1. cubic HfCu4Zn (F-43m, No. 216), -1% uniaxial strain along [110]: DFT (r2SCAN) ρ 10.36 g/cm³, mean nearest-neighbour (NN) spacing 2.538 Å, min. Hf–1NN distance 2.822 Å, first-shell Hf bond distance (max.) 2.966 Å, mean lateral strain ε_lat 0.286 %
2. Ru5Cu2Ni (R-3m): DFT (r2SCAN) ρ 11.10 g/cm³, mean nearest-neighbour (NN) spacing 2.517 Å, length of lattice vector a 4.187 Å, lattice parameter c 20.43 Å, mean distance between the copper site and the 3 closest atoms 2.530 Å
3. orthorhombic Mn3HgS4 (Pmm2, No. 25): hybrid DFT (HSE06) (remark: not the ground state) ρ 4.352 g/cm³, mean nearest-neighbour (NN) spacing 2.465 Å, length of lattice vector a 4.070 Å, b 8.108 Å, lattice parameter c 5.708 Å, mean distance between the manganese site and the 4 closest atoms 2.457 Å
4. monoclinic Ti2RhNi8 (C2/m, No. 12): DFT (r2SCAN) ρ 8.769 g/cm³, mean nearest-neighbour (NN) spacing 2.461 Å, length of lattice vector a 12.94 Å, b 3.573 Å, lattice parameter c 5.677 Å, interaxial angle β in the conventional cell 105.4 deg
5. Mg2VSb3 (Cmcm): DFT (r2SCAN) (remark: doubtful: a missing or small moment may come from starting with too little spin, or none) ρ 4.777 g/cm³, mean nearest-neighbour (NN) spacing 2.658 Å, length of lattice vector a 12.54 Å, b 8.822 Å, lattice parameter c 5.843 Å, mean distance between the vanadium site and the 4 closest atoms 2.542 Å
6. hexagonal YAl2Ga6 (P6/mmm, No. 191): DFT (r2SCAN) ρ 5.665 g/cm³, mean nearest-neighbour (NN) spacing 2.663 Å, mean distance between the yttrium site and the 14 closest atoms 3.092 Å
7. tetragonal Mg2SSe (I4_1/amd, No. 141): DFT (r2SCAN) ρ 3.497 g/cm³, mean nearest-neighbour (NN) spacing 2.600 Å, length of lattice vector a 5.336 Å, lattice parameter c 10.65 Å, mean distance between the magnesium site and the 6 closest atoms 2.667 Å
8. trigonal RuPdCo (P3m1, No. 156): DFT (PBEsol) ρ 11.38 g/cm³, mean nearest-neighbour (NN) spacing 2.561 Å, length of lattice vector a 2.672 Å, lattice parameter c 12.57 Å, mean distance between the palladium site and the 12 closest atoms 2.652 Å
9. Sr3PbTi2O9 (P-3m1): DFT (r2SCAN) ρ 6.059 g/cm³, mean nearest-neighbour (NN) spacing 2.128 Å, length of lattice vector a 5.669 Å, lattice parameter c 6.991 Å, mean distance between the titanium site and the 6 closest atoms 1.956 Å
10. Sc2CdGeO5 (P3m1): r2SCAN+rVV10 ρ 5.104 g/cm³, mean nearest-neighbour (NN) spacing 2.193 Å, length of lattice vector a 3.252 Å, lattice parameter c 12.61 Å, mean distance between the cadmium site and the 6 closest atoms 2.345 Å
11. tetragonal RhTi4Al5 (P4/mmm, No. 123): DFT (r2SCAN) ρ 4.573 g/cm³, mean nearest-neighbour (NN) spacing 2.753 Å, length of lattice vector a 2.853 Å, lattice parameter c 19.15 Å, mean distance between the rhodium site and the 12 closest atoms 2.651 Å
12. CdO (Fm-3m), -1% biaxial strain in the (001) plane: DFT (r2SCAN) ρ 8.169 g/cm³, mean nearest-neighbour (NN) spacing 2.339 Å, min. Cd–1NN distance 2.339 Å, first-shell Cd bond distance (max.) 2.386 Å, εzz (z normal to the (001) plane) 1.027 %; vs measured: unstrained CdO (cubic, Fm-3m): density 8150 kg/m³ (298 K)
13. monoclinic Pd6Ni2AuSn3 (C2/m, No. 12): DFT (r2SCAN) ρ 11.59 g/cm³, mean nearest-neighbour (NN) spacing 2.753 Å, length of lattice vector a 9.685 Å, b 5.656 Å, lattice parameter c 6.851 Å, interaxial angle β in the conventional cell 90.89 deg
14. tetragonal TiNbAu8Ag2 (P4/mmm, No. 123): DFT (PBEsol) ρ 15.92 g/cm³, mean nearest-neighbour (NN) spacing 2.835 Å, length of lattice vector a 2.898 Å, lattice parameter c 23.99 Å, mean distance between the titanium site and the 12 closest atoms 2.816 Å
15. hexagonal ErPt2Zn3 (P6/mmm, No. 191): DFT (PBEsol) ρ 12.40 g/cm³, mean nearest-neighbour (NN) spacing 2.668 Å, length of lattice vector a 5.262 Å, lattice parameter c 4.206 Å, mean distance between the erbium site and the 18 closest atoms 3.258 Å
16. rhombohedral Rb2KAg3Bi2 (R-3m, No. 166): DFT (r2SCAN) ρ 5.739 g/cm³, mean nearest-neighbour (NN) spacing 3.187 Å, length of lattice vector a 6.401 Å, lattice parameter c 23.28 Å, mean distance between the silver site and the 2 closest atoms 2.805 Å
17. hexagonal Nb2Cr3N5 (P-6m2, No. 187): DFT (r2SCAN) ρ 7.394 g/cm³, mean nearest-neighbour (NN) spacing 2.085 Å, length of lattice vector a 2.820 Å, lattice parameter c 13.43 Å, mean distance between the chromium site and the 6 closest atoms 2.061 Å
18. cubic AgBC4As4 (P-43m, No. 215): hybrid DFT (HSE06) ρ 2.486 g/cm³, mean nearest-neighbour (NN) spacing 1.715 Å, length of lattice vector a 6.779 Å, average first-shell bond length around the As site 1.646 Å
19. FePt6Ni (P4/mmm): DFT (PBEsol) ρ 18.90 g/cm³, mean nearest-neighbour (NN) spacing 2.709 Å, length of lattice vector a 3.840 Å, lattice parameter c 7.655 Å, mean distance between the nickel site and the 12 closest atoms 2.715 Å
20. hexagonal ScTiRu (P-62m, No. 189): DFT (r2SCAN) ρ 6.043 g/cm³, mean nearest-neighbour (NN) spacing 2.600 Å, length of lattice vector a 6.518 Å, lattice parameter c 4.345 Å, average first-shell bond length around the Ru site 2.633 Å
21. orthorhombic CuInSe2 (Cmmm, No. 65), P2/m order with 67% unlike pairs: DFT (PBEsol) ρ 6.697 g/cm³, mean nearest-neighbour (NN) spacing 2.500 Å; vs measured: CuInSe2 (chalcopyrite, I-42d): density 5.77 g/cm³
22. monoclinic ZrTaNi4Te6 (Pm, No. 6): r2SCAN+rVV10 ρ 7.520 g/cm³, mean nearest-neighbour (NN) spacing 2.559 Å, length of lattice vector a 7.486 Å, b 3.814 Å, lattice parameter c 10.29 Å, interaxial angle β in the conventional cell 106.9 deg
23. tetragonal LaAg2GeSb (P4/nmm, No. 129): DFT (r2SCAN) ρ 7.822 g/cm³, mean nearest-neighbour (NN) spacing 2.841 Å, length of lattice vector a 4.520 Å, lattice parameter c 11.41 Å, average first-shell bond length around the Ag site 2.719 Å
24. trigonal NbZr3Se5Te3 (P3m1, No. 156): r2SCAN+D3(BJ) ρ 5.910 g/cm³, mean nearest-neighbour (NN) spacing 2.729 Å, length of lattice vector a 3.719 Å, lattice parameter c 26.84 Å, mean distance between the zirconium site and the 6 closest atoms 2.766 Å